Computed values

SrMnO2 (P4/mmm), double counting: following, kelvin: 600 / PBEsol+DMFT at 600 K, paramagnetic / paramagnetic DFT+DMFT gap: 0.0 eV / largest dynamically screened local magnetic moment along a single axis in the paramagnetic phase (DMFT): 4.5 μB / largest equal-time local moment along one axis in DMFT: 4.58 μB
AlYO3 (Pnma) / HSE06 hybrid DFT / calculated band-gap energy: 7.44 eV